Computed values

Compound	Space group	System	Method	Result	measured
GeSiN₂S	C2	-	r2SCAN+rVV10	calculated density 3.65 g cm⁻³; energy above the convex hull of competing phases 61 meV per atom; energy of cohesion 5.05 eV/atom	-
NaNi4O8	C2/m	-	r²SCAN	calculated density 4.18 g cm⁻³; energy above the convex hull of competing phases 2 meV per atom; energy of cohesion 4.37 eV/atom	-
MoTc2B2	C2/m	-	GGA-PBEsol	calculated density 9.67 g cm⁻³; energy above the convex hull of competing phases 27 meV per atom; density of states at the Fermi energy 0.52 per eV per atom	-
ordered In₀.₅Ga₀.₅O	Pbca	-	r²SCAN	calculated density 6.03 g cm⁻³; energy above the convex hull of competing phases 183 meV per atom; energy of cohesion 4.24 eV/atom	-
Y₅GeSe₅	C2/m	-	r2SCAN+rVV10	calculated density 5.29 g cm⁻³; energy above the convex hull of competing phases -20 meV per atom; energy of cohesion 5.59 eV/atom; density of states at the Fermi energy 0.20 per eV per atom	-
Ca₃LaMnBi₅ intermetallic	R3̄m	-	r²SCAN	calculated density 6.75 g cm⁻³; energy above the convex hull of competing phases 93 meV per atom; energy of cohesion 3.23 eV/atom; density of states at the Fermi energy 0.19 per eV per atom	-
CrNb₉O₆ (chromium niobium oxide)	P4mm	-	r²SCAN	calculated density 7.37 g cm⁻³; energy of cohesion 6.45 eV/atom; density of states at the Fermi energy 0.513 per eV per atom	-
KTiCd₅ intermetallic	P1̄	-	r²SCAN	calculated density 6.14 g cm⁻³; energy above the convex hull of competing phases 46 meV per atom; energy of cohesion 1.62 eV/atom; density of states at the Fermi energy 0.50 per eV per atom	-
Ca2LaGaS5	Pnma	-	r²SCAN	calculated density 3.54 g cm⁻³; energy above the convex hull of competing phases 73 meV per atom; energy of cohesion 4.82 eV/atom	-
Mo₈O₂₁ (molybdenum oxide)	C2	-	r2SCAN+U	calculated density 4.34 g cm⁻³	-
La2V2Ge3	Pm	-	r²SCAN	calculated density 6.57 g cm⁻³; energy above the convex hull of competing phases 37 meV per atom; energy of cohesion 4.80 eV/atom; density of states at the Fermi energy 0.57 per eV per atom	-
Au4S	Cmme	-	r2SCAN+rVV10	calculated density 12.98 g cm⁻³; energy above the convex hull of competing phases 42 meV per atom; energy of cohesion 3.66 eV/atom; density of states at the Fermi energy 0.12 per eV per atom	-
Li7O2	I4/mmm	-	r²SCAN	calculated density 1.22 g cm⁻³; energy above the convex hull of competing phases 157 meV per atom; energy of cohesion 3.02 eV/atom; density of states at the Fermi energy 0.05 per eV per atom	-
Sr2MnS3	Pmn21	-	r²SCAN	calculated density 3.53 g cm⁻³; energy of cohesion 4.61 eV/atom	-
FePdSnGeS₄	Pc	-	r2SCAN+rVV10	calculated density 5.65 g cm⁻³; energy above the convex hull of competing phases 73 meV per atom; energy of cohesion 4.11 eV/atom	-
InRuO₄ (indium ruthenium oxide)	P2/c	-	r²SCAN	calculated density 6.65 g cm⁻³; energy above the convex hull of competing phases -2 meV per atom; energy of cohesion 4.72 eV/atom	-
HfCrSn2	Cmcm	-	r²SCAN	calculated density 9.06 g cm⁻³; energy above the convex hull of competing phases 220 meV per atom; energy of cohesion 4.07 eV/atom; density of states at the Fermi energy 0.36 per eV per atom	-
Sr₄CoN₃ (strontium cobalt nitride)	Pmmm	-	r²SCAN	calculated density 4.20 g cm⁻³; energy above the convex hull of competing phases 55 meV per atom; energy of cohesion 3.92 eV/atom; density of states at the Fermi energy 0.14 per eV per atom	-
CaS (calcium sulfide)	P6₃/mmc	-	r²SCAN	calculated density 2.57 g cm⁻³; energy of cohesion 4.82 eV/atom	CaS (oldhamite, Fm-3m): density = 2.602 g/cm³ (at STP); CaS (rock-salt, Fm-3m): cohesive energy = 4.85 eV per atom
Ag₆Sn intermetallic	Cmmm	no spin	r²SCAN	calculated density 10.01 g cm⁻³; energy of cohesion 2.90 eV/atom; density of states at the Fermi energy 0.288 per eV per atom	-
CdGaAsO	R3̄	-	r2SCAN+rVV10	calculated density 5.32 g cm⁻³; energy above the convex hull of competing phases 91 meV per atom; energy of cohesion 3.51 eV/atom	-
Fe2AlC	P63/mmc	-	r²SCAN	calculated density 5.95 g cm⁻³; energy above the convex hull of competing phases 211 meV per atom; energy of cohesion 5.09 eV/atom; density of states at the Fermi energy 0.31 per eV per atom	-
VZnC (vanadium zinc carbide)	P1	-	r²SCAN	calculated density 5.96 g cm⁻³; energy above the convex hull of competing phases 102 meV per atom; energy of cohesion 4.89 eV/atom; density of states at the Fermi energy 0.37 per eV per atom	-
CrSn₂O₆ (chromium tin oxide)	P2₁/c	-	r2SCAN+U+rVV10	calculated density 6.36 g cm⁻³; energy above the convex hull of competing phases 38 meV per atom; density of states at the Fermi energy 0.04 per eV per atom	-
HfW₂O₆ (hafnium tungsten oxide)	P4₂/mnm	-	r²SCAN	calculated density 10.19 g cm⁻³; energy above the convex hull of competing phases 171 meV per atom; energy of cohesion 6.87 eV/atom; density of states at the Fermi energy 0.25 per eV per atom	-
LaP2O6F	P-1	-	r2SCAN+rVV10	calculated density 3.97 g cm⁻³; energy of cohesion 5.90 eV/atom	-
BaSr₃Bi₂Fe₂O₁₂	P1	-	r2SCAN+U	calculated density 6.90 g cm⁻³; energy above the convex hull of competing phases 9 meV per atom	-
Ba3Sr2La10Al6Mo4O35	Immm	-	r²SCAN	calculated density 6.55 g cm⁻³; energy above the convex hull of competing phases 78 meV per atom; energy of cohesion 6.42 eV/atom	-
CuAu2GeP2	Cc	-	r2SCAN+rVV10	calculated density 8.48 g cm⁻³; energy above the convex hull of competing phases 162 meV per atom; energy of cohesion 3.79 eV/atom; density of states at the Fermi energy 0.17 per eV per atom	-
Y₂CoVN₄ (yttrium cobalt vanadium nitride)	P2₁/c	-	r²SCAN	calculated density 5.95 g cm⁻³; energy above the convex hull of competing phases 23 meV per atom; energy of cohesion 5.90 eV/atom; density of states at the Fermi energy 0.09 per eV per atom	-
CuAl₂SbO₆	P1	-	r2SCAN+rVV10	calculated density 5.51 g cm⁻³; energy above the convex hull of competing phases 90 meV per atom; energy of cohesion 5.42 eV/atom	-
AlNO₄	P1̄	-	r2SCAN+rVV10	calculated density 2.58 g cm⁻³; energy above the convex hull of competing phases 67 meV per atom; energy of cohesion 4.78 eV/atom	-